We ran PBE on GaPtOsMn [R3m, No. 160] (+4.5% [0001] uniaxial strain) and found that its net moment is 0.00 μB per atom.
When BC2As [Pmm2, No. 25] is calculated with PBEsol, the energy of formation is 0.62 eV per atom.